{"formula": "amorphous In2O3 (a-In2O3)", "case": "O atom (bonded to 3 In; to 4 In without the defect; 1.50 Å from the defect) at an O vacancy (charge +2; the missing O was bonded to 3 In; nearest metals In at 2.1 Å, In at 2.1 Å, In at 2.3 Å, In at 3.5 Å and In at 3.6 Å)", "xc": "r2SCAN", "remark": "such values missed their lab check; a learned potential made the glass; includes a lasting rearrangement of the glass", "¹⁷O quadrupolar coupling constant C_Q [MHz]": 4.77, "quadrupolar asymmetry parameter ηQ": 0.35}
{"formula": "amorphous In-Ga-Zn-O (In:Ga:Zn = 2:1:3)", "case": "O atom (bonded to 1 In and 3 Zn at 1.92 to 2.11 Å), quenched, defect-free, sample ID 2", "xc": "HSE06 on r2SCAN geometries", "remark": "such values missed their lab check; a learned potential made the glass", "¹⁷O quadrupolar coupling constant C_Q [MHz]": 2.32}
{"formula": "low-density amorphous InGaZnO4 (5.24 g/cm³)", "case": "O atom (bonded to 2 In and 2 Zn; 2.54 Å from the defect) at an O vacancy (charge +2; the missing O was bonded to 1 In, 1 Ga and 1 Zn; nearest metals In at 2.2 Å, Zn at 2.7 Å, Ga at 2.8 Å, Zn at 3.0 Å and Zn at 3.2 Å)", "xc": "r2SCAN", "remark": "such values missed their lab check; a learned potential made the glass", "¹⁷O quadrupolar coupling constant C_Q [MHz]": -2.78, "quadrupolar asymmetry parameter ηQ": 0.72}
{"formula": "amorphous In-Ga-Zn-O (In:Ga:Zn = 2:1:1)", "case": "O atom (bonded to 1 In and 2 Ga; 3.26 Å from the defect) at interstitial H (charge -1; as H on metal; nearest metals Ga at 1.6 Å, In at 2.1 Å, Ga at 2.9 Å, Ga at 3.3 Å and Ga at 3.7 Å)", "xc": "r2SCAN", "remark": "such values missed their lab check; a learned potential made the glass; usually not the lowest form at this charge; includes a lasting rearrangement of the glass", "¹⁷O quadrupolar coupling constant C_Q [MHz]": 4.67, "quadrupolar asymmetry parameter ηQ": 0.68}
{"formula": "amorphous In-Ga-Zn-O (In:Ga:Zn = 1:3:2)", "case": "O atom (bonded to 3 Ga and 1 Zn; 3.20 Å from the defect) at an O vacancy (charge 0; the missing O was bonded to 1 Ga and 3 Zn; nearest metals Zn at 1.4 Å, Ga at 1.6 Å, Zn at 2.0 Å, Zn at 2.0 Å and Ga at 3.1 Å)", "xc": "r2SCAN", "remark": "such values missed their lab check; a learned potential made the glass", "¹⁷O quadrupolar coupling constant C_Q [MHz]": -2.34, "quadrupolar asymmetry parameter ηQ": 0.57}
{"formula": "amorphous In-Ga-Zn-O (In:Ga:Zn = 3:1:2)", "case": "O atom (bonded to 2 In and 1 Ga; 2.40 Å from the defect) at interstitial H (charge +1; as a hydroxyl; nearest metals Zn at 2.5 Å, In at 2.7 Å, Ga at 2.8 Å, Ga at 3.0 Å and In at 3.1 Å)", "xc": "HSE06 on r2SCAN geometries", "remark": "such values missed their lab check; a learned potential made the glass; the structure isn't a minimum in HSE06", "¹⁷O quadrupolar coupling constant C_Q [MHz]": 4.00}
{"formula": "amorphous In-Ga-Zn-O (In:Ga:Zn = 2:2:1)", "case": "O atom (bonded to 1 In, 1 Ga and 1 Zn at 1.82 to 2.20 Å), quenched, defect-free, sample ID 1", "xc": "HSE06 on r2SCAN geometries", "remark": "such values missed their lab check; a learned potential made the glass", "¹⁷O quadrupolar coupling constant C_Q [MHz]": -3.67}
{"formula": "amorphous In-Ga-Zn-O (In:Ga:Zn = 1:2:1)", "case": "O atom (bonded to 2 Ga and 1 Zn at 1.84 to 1.98 Å), quenched, defect-free, sample ID 4", "xc": "LAK on r2SCAN geometries", "remark": "such values missed their lab check; a learned potential made the glass", "¹⁷O quadrupolar coupling constant C_Q [MHz]": 5.00}
{"formula": "amorphous In-Ga-Zn oxide (In:Ga:Zn = 2:1:2)", "case": "O atom (bonded to 2 In and 2 Zn; 3.92 Å from the defect) at an O vacancy holding one H (charge -1; as H on metal; the missing O was bonded to 2 Ga and 1 Zn; nearest metals Zn at 1.7 Å, Ga at 1.8 Å, Ga at 2.6 Å, Zn at 2.9 Å and In at 3.2 Å)", "xc": "LAK on r2SCAN geometries", "remark": "such values missed their lab check; a learned potential made the glass; it may ionize in a larger cell; metals trap two of the electrons, and in HSE06 such forms are almost never as stable as charge +1; includes a lasting rearrangement of the glass", "¹⁷O quadrupolar coupling constant C_Q [MHz]": 2.13}
{"formula": "a-InGaO (In:Ga = 3:1)", "case": "O atom (bonded to 4 In at 2.12 to 2.44 Å), quenched, defect-free, sample ID 4", "xc": "r2SCAN with semicore states", "remark": "such values missed their lab check; a learned potential made the glass", "¹⁷O quadrupolar coupling constant C_Q [MHz]": -1.99}
{"formula": "a-InZnO (In:Zn = 5:1)", "case": "O atom (bonded to 3 In and 1 Zn; 3.96 Å from the defect) at an O vacancy (charge +2; the missing O was bonded to 4 In; nearest metals In at 2.1 Å, In at 2.2 Å, In at 2.4 Å, In at 2.8 Å and In at 3.6 Å)", "xc": "LAK on r2SCAN geometries", "remark": "such values missed their lab check; a learned potential made the glass", "¹⁷O quadrupolar coupling constant C_Q [MHz]": -1.23}
{"formula": "amorphous In-Ga-Zn oxide (In:Ga:Zn = 4:1:1)", "case": "O atom (bonded to 3 In and 1 Zn; 3.98 Å from the defect) at an O vacancy (charge +2; the missing O was bonded to 3 In and 1 Ga; nearest metals Ga at 1.6 Å, In at 2.1 Å, In at 2.5 Å, In at 2.8 Å and In at 3.3 Å)", "xc": "HSE06 on r2SCAN geometries", "remark": "such values missed their lab check; a learned potential made the glass", "¹⁷O quadrupolar coupling constant C_Q [MHz]": 2.41}
{"formula": "amorphous In-Ga-Zn oxide (In:Ga:Zn = 1:4:1)", "case": "O atom (bonded to 3 Ga; 3.30 Å from the defect) at an O vacancy (charge 0; the missing O was bonded to 1 In and 2 Ga; nearest metals Ga at 1.3 Å, Ga at 1.7 Å, In at 2.5 Å, Ga at 3.1 Å and Ga at 3.4 Å)", "xc": "r2SCAN", "remark": "such values missed their lab check; a learned potential made the glass", "¹⁷O quadrupolar coupling constant C_Q [MHz]": 4.17, "quadrupolar asymmetry parameter ηQ": 0.46}
{"formula": "amorphous In-Ga-Zn-O (In:Ga:Zn = 1:1:4)", "case": "O atom (bonded to 1 Ga and 3 Zn; 2.92 Å from the defect) at an O vacancy holding one H (charge +1; as H on metal; the missing O was bonded to 4 Zn; nearest metals Zn at 1.9 Å, Zn at 2.1 Å, Zn at 2.4 Å, Zn at 2.8 Å and Zn at 2.9 Å)", "xc": "r2SCAN", "remark": "such values missed their lab check; a learned potential made the glass", "¹⁷O quadrupolar coupling constant C_Q [MHz]": 2.26, "quadrupolar asymmetry parameter ηQ": 0.44}
{"formula": "amorphous In-Ga-Zn-O (In:Ga:Zn = 4:2:3)", "case": "O atom (bonded to 2 Ga and 2 Zn; 2.99 Å from the defect) at an O vacancy (charge 0; the missing O was bonded to 2 In and 2 Zn; nearest metals In at 1.7 Å, In at 2.2 Å, Zn at 2.2 Å, Zn at 2.6 Å and In at 3.4 Å)", "xc": "r2SCAN", "remark": "such values missed their lab check; a learned potential made the glass", "¹⁷O quadrupolar coupling constant C_Q [MHz]": 2.86, "quadrupolar asymmetry parameter ηQ": 0.69}
{"formula": "a-InZnO (In:Zn = 1:1)", "case": "O atom (neighbours In at 2.15 Å (which has 5 O), In at 2.25 Å (6 O), In at 2.30 Å (5 O), In at 2.44 Å (6 O); 2.31 Å from the defect) at interstitial H (charge -1; as H on metal; nearest metals In at 1.7 Å, In at 1.9 Å, In at 2.7 Å, In at 2.8 Å and In at 3.4 Å)", "xc": "r2SCAN", "remark": "such values missed their lab check; a learned potential made the glass; usually not the lowest form at this charge", "¹⁷O quadrupolar coupling constant C_Q [MHz]": 2.53, "quadrupolar asymmetry parameter ηQ": 0.35}